First-principles data

1. Cu$_2$CdSnO$_4$ (No. 12), -1% biaxial strain in the (001) plane: DFT (PBEsol) volume 13.7 Å³ per atom
2. Hf$_2$Zr$_2$NbN$_5$ (No. 139), at 5 GPa: DFT (PBE) volume 11.5 Å³ per atom
3. Hg$_2$SSe (No. 26): PET-OMat-S (machine-learned potential) energy relative to the Cm order -2.070 meV/atom
4. TiO$_2$ (titanium dioxide) (No. 122), on the lattice of SnO2: r2SCAN+D3(BJ)-ATM lowest optical phonon at the zone centre (negative if imaginary) 55.57 cm⁻¹, mean electronic relative permittivity 3.094, long-wavelength refractive index (mean over directions) 1.759, birefringence (extraordinary less ordinary index) -0.049 [expt.: unstrained TiO2 (orthorhombic): refractive index = 2.586 (293 K); unstrained TiO2 (rutile, P42/mnm): electronic permittivity = 7.33 (low temperature), size of the birefringence = 0.287 (mean value)]
5. rock-salt HfN (Fm-3m), +1.5% biaxial strain in the (001) plane: WC density of states within about 0.2 eV of the Fermi level 0.301 states/eV per atom, mean Fermi velocity 10.88 10⁵ m/s
6. Ta2V2CN3 (P3m1): MACE-MPA-0 (machine-learned potential) volume 9.7 Å³ per atom
7. YPt3B (Pm-3m): DFT (PBEsol) density of states within about 0.2 eV of the Fermi level 0.589 states/eV per atom
8. Pb$_3$Zr$_2$SnO$_9$ (No. 8): DFT (r2SCAN) density 8.180 g/cm³, mean distance to the nearest neighbour 2.116 Å, lattice constant a 10.27 Å, lattice constant b 5.860 Å, lattice constant c 7.196 Å, β of the conventional cell 90.60 °
9. Li$_3$Pb (No. 225), on the lattice of Li3Ga: MACE-MPA-0 (machine-learned potential) bulk modulus 36 GPa
10. AgCrSeTe (No. 160), -3% biaxial strain in the (0001) plane: MACE-MPA-0 (machine-learned potential) volume 28.1 Å³ per atom
11. NbMo$_3$ (No. 65): DFT (r2SCAN) volume 16.2 Å³ per atom
12. PdAu$_3$Cu (No. 156): DFT (r2SCAN) volume 18.2 Å³ per atom
13. Mg$_4$Zn$_3$O$_7$ (No. 166), -1.2% biaxial strain in the (0001) plane: DFT (r2SCAN) mean electron effective mass 0.39 electron masses
14. alpha-lithium gallate (No. 166): revPBE (remark: doubtful: it includes the strain energy of another functional's geometry) formation energy -1.75 eV per atom
15. HfZr$_3$O$_8$ (No. 21), +1.5% biaxial strain in the (100) plane: DFT (PBE) energy relative to the unstrained cell 3.355 meV/atom, mean in-plane stress, positive in tension 2.463 GPa
16. ZrO2 (P42/nmc): DFT (PBE) energy relative to the Pca21 structure 12.67 meV/atom